gaseous C6HF4 (SMILES Fc1[c]cc(F)c(F)c1F)
functional: ωB97M-V//ωB97X-D3(BJ)
remark: not checked against measurements
EA (adiabatic): 2.53 eV

gaseous Bi(NH2)3, name: triamidobismuth
functional: CCSD(T)//ωB97X-D3(BJ)
remark: not checked against measurements; the ion is at best metastable; a dipole-bound anion wouldn't show in this basis
EA (adiabatic): 0.00 eV

gaseous SiCl(NH2)3, name: triaminochlorosilane
functional: PBE0-D3(BJ)//ωB97X-D3(BJ)
remark: not checked against measurements; the ion is at best metastable
adiabatic electron affinity (anion is a weakly bound complex of fragments): -0.76 eV
vertical detachment energy of the anion (weakly bound fragments): 3.12 eV

gaseous Ni(CO)3(CNMe), name: tricarbonyl(methyl isocyanide)nickel
functional: r2SCAN-D4//ωB97X-D3(BJ)
remark: not checked against measurements; the double hybrid and the other functionals disagree; the ion is at best metastable; a dipole-bound anion wouldn't show in this basis
EA (adiabatic): 0.33 eV

gaseous CHCl2Br, name: bromodichloromethane
functional: CCSD(T)//ωB97X-D3(BJ)
remark: not checked against measurements
adiabatic electron affinity (anion is a weakly bound complex of fragments): 1.28 eV
vertical detachment energy of the anion (weakly bound fragments): 3.82 eV

gaseous CF3CHFCHF2, name: 1,1,1,2,3,3-hexafluoropropane
functional: ωB97M-V//ωB97X-D3(BJ)
remark: not checked against measurements
adiabatic electron affinity (anion optimises to a greatly stretched structure): 0.06 eV
vertical detachment energy (VDE) of the highly stretched anion: 3.27 eV

gaseous SnF3(NCMe), name: (acetonitrile)trifluorotin
functional: ωB97M-V//ωB97X-D3(BJ)
remark: not checked against measurements
adiabatic electron affinity (anion is a weakly bound complex of fragments): 4.28 eV

gaseous Ni(C2H4)(CO)3, name: tricarbonyl(ethylene)nickel
functional: r2SCAN-D4//ωB97X-D3(BJ)
remark: not checked against measurements
adiabatic electron affinity (anion is a weakly bound complex of fragments): 0.71 eV
vertical detachment energy of the anion (weakly bound fragments): 1.56 eV